NbVO5 in Pnma, Bi substituting for Nb, 1 in 4 by DFT-PBEsol => energy of substitution 7.40 eV
delafossite PdCoO2(11-20) surface in R-3m, 4.2 Å film by DFT (LDA) (remark: doubtful: it includes the strain energy of another functional's geometry) => surface energy γ 2.07 J/m^2
Mo2S2SeTe in Pm by DFT-r2SCAN => average electron effective mass 0.67 m₀
ScHfTaO6 in P42nm by DFT-PBEsol => ΘD (elastic) 522.8 K
BaCuMnSe3 in Cmcm by MACE-MPA-0 (machine-learned potential) => arithmetic mean of the Voigt and Reuss shear moduli 17.46 GPa, E_VRH 46.46 GPa, Poisson's ratio (Voigt–Reuss–Hill average) 0.330, longitudinal sound speed in the polycrystalline material 3.456 km/s, isotropic aggregate VS 1.740 km/s, ΘD (elastic) 202.4 K
SrZr2Pt2 in I4/mmm, neutral O interstitial defect, 25-atom cell by DFT-PBEsol => density of states N(E) averaged over approximately EF ± 0.4 eV 0.553 states/eV per atom
wurtzite-derived Mg2PN3, Ti substituting for Mg, 1 in 12 by DFT-HSE06 => energy of substitution 0.88 eV
In4GeS3(100) surface in I4/mmm, 8.4 Å film by DFT-PBEsol => E_vac − EF 4.20 eV